DFT results

With HSE06, we obtain for ordered ZnInAsSe0.5S0.5 in Pm, #6 (strained +3.38% in shear between [100] and [010]) a computed VBM–CBM gap of 0.92 eV.
With PBEsol, we obtain for Ta4AlW5 in P4/mmm, #123 ((100) plane strained biaxially by +1.2%) a volume of 16.5 Å³/atom.
Calculations on Zn2InSb2 in P-3m1, #164 with sX-LDA yield an electronic density of states near the Fermi level (within about 0.2 eV) of 0.326 states/eV per atom.
With r2SCAN+D3(BJ), we obtain for MgCu4In in F-43m, #216 an electronic density of states near the Fermi level (within about 0.2 eV) of 0.438 states/eV per atom.
With TASK, we obtain for ordered MgSe0.125Te0.875 in Fmm2, #42 (ε_biax = +1.5% in the (100) plane, all other strains zero) a harmonic average of the effective mass of holes over crystal directions of 0.793 mₑ.
Calculations on ordered Si0.5Sn0.5 in Cm, #8 ((001) plane strained biaxially by -1.5%) with LDA yield an elastic strain energy of 5.015 meV atom⁻¹ and an avg. in-plane stress (+ = tension) of -1.966 GPa.
With r²SCAN, we obtain for CsGeO6Br in P312 a Voigt–Reuss–Hill shear modulus of 29.73 GPa, an aggregate Young's modulus Y (VRH) of 77.26 GPa, an elastic stiffness coefficient c11 of 174.6 GPa, an elastic stiffness coefficient c12 of 74.46 GPa, an elastic stiffness coefficient c13 of 18.01 GPa and an elastic stiffness coefficient c33 of 77.66 GPa.
Calculations on LiSbO2 in P21/m, #11 with TM yield a computed VBM–CBM gap of 3.10 eV.
Calculations on NiPd7Al8 in Cm with PET-OMat-S (machine-learned potential) yield a K0 of 119 GPa.
With r²SCAN, we obtain for CeCoNiAs2 in P4/nmm a volume of 16.0 Å³/atom.
Calculations on CuGeAsSe in R3m, #160 with MACE-MPA-0 (machine-learned potential) (remark: without LO-TO splitting) yield a top zone-centre optical mode of 256 cm-1.
Calculations on CoPdCu4Zn6 in I4/mmm, #139 with r2SCAN+rVV10 yield an E_f of -0.13 eV atom⁻¹.